Computed values

DFT (PBEsol) gives BaMg3La2 (P4/mmm) an ab-plane ρ × λ of 18.02 10⁻¹⁶ Ω m², a ρλ along the c-axis of 23.07 10⁻¹⁶ Ω m², a Poisson's ratio (Hill) of 0.245, a polycrystalline longitudinal sound velocity of 3.522 km s⁻¹, a transverse wave speed cT in a polycrystalline solid of 2.047 km s⁻¹ and a Debye temperature derived from elastic moduli of 211.7 K.
revTPSS gives L11 AgPd an ab-plane ρ × λ of 7.890 10⁻¹⁶ Ω m² and a ρλ along the c-axis of 13.70 10⁻¹⁶ Ω m².
DFT (PBEsol) predicts that AlMoV4 (P4/mmm, tetragonal) has an ab-plane ρ × λ of 10.73 10⁻¹⁶ Ω m², a ρλ along the c-axis of 16.33 10⁻¹⁶ Ω m², a Poisson's ratio (Hill) of 0.360, a polycrystalline longitudinal sound velocity of 6.343 km s⁻¹, a transverse wave speed cT in a polycrystalline solid of 2.962 km s⁻¹ and a Debye temperature derived from elastic moduli of 415.6 K.
GAM gives PtY2Te (R-3m, rhombohedral) an ab-plane ρ × λ of 30.77 10⁻¹⁶ Ω m² and a ρλ along the c-axis of 19.21 10⁻¹⁶ Ω m².
r2SCAN meta-GGA gives PdTi (P4/nmm, tetragonal) (fixed TiAg cell) an ab-plane ρ × λ of 11.64 10⁻¹⁶ Ω m² and a ρλ along the c-axis of 12.02 10⁻¹⁶ Ω m².
DFT (PBEsol) predicts that Ca2Rh (I4/mcm) has an ab-plane ρ × λ of 16.91 10⁻¹⁶ Ω m², a ρλ along the c-axis of 12.44 10⁻¹⁶ Ω m², a Poisson's ratio (Hill) of 0.299, a polycrystalline longitudinal sound velocity of 4.371 km s⁻¹, a transverse wave speed cT in a polycrystalline solid of 2.342 km s⁻¹ and a Debye temperature derived from elastic moduli of 267.3 K.